DFT results

Formula & Symmetry & Functional & Result \\
\hline
Y$_{3}$ScTe$_{4}$ & Cmmm, no. 65 & r2SCAN+rVV10 & shortest Sc–Te bond length 2.98 Å; shortest Y–Te bond length 3.04 Å \\
CoNb4Te4 & Pbam & r2SCAN+rVV10 & mean Co Bader volume 13.8 Å3; mean Nb Bader volume 15.4 Å3; mean Te Bader volume 39.6 Å3 \\